Q: What does DFT-LDA give for Sn₃Te₄ in R-3m, no. 166 (lattice fixed to that of Pt₃Te₄)?
A: The density of states within about 0.2 eV of the Fermi level is 0.309 states/eV per atom.

Q: What does HSE give for Au₆In₂Sb in C2/m, no. 12?
A: The density of states within about 0.2 eV of the Fermi level is 0.298 states/eV per atom.

Task: estimate the DFT-LDA result for Mo₂NbSe₄Te₂ in P3m1, no. 156.
Answer: density of states within about 0.2 eV of the Fermi level 0.523 states/eV per atom and largest spin moment on one atom 0.001 μB

Q: What does r²SCAN+rVV10 give for W2Co3PtNi2 in Pmm2 (on the lattice of Fe2Co3PtNi2)?
A: The density of states within about 0.2 eV of the Fermi level is 0.733 states/eV per atom.

Q: What does HSE give for PtTi₇ in Fm-3m, no. 225 (remark: doubtful: the average over energy may be far from the value at the Fermi level itself, and can even change the other way)?
A: The density of states within about 0.2 eV of the Fermi level is 1.015 states/eV per atom.

Q: What does HSE give for Mo₈V in I4/mmm, no. 139 (biaxial ε_∥ = +1.6%, (001) plane)?
A: The density of states within about 0.2 eV of the Fermi level is 0.426 states/eV per atom.

Q: What does SOGGA give for Au₂Cu₃ in R-3m, no. 166?
A: The density of states within about 0.2 eV of the Fermi level is 0.304 states/eV per atom.

Task: estimate the OFR2 result for CoPtSi₂Sr₂ in P-4m2, no. 115 (biaxial ε_∥ = -1.6%, (001) plane).
Answer: density of states within about 0.2 eV of the Fermi level 0.376 states/eV per atom, energy relative to the unstrained cell 5.087 meV/atom and mean in-plane stress, positive in tension -2.169 GPa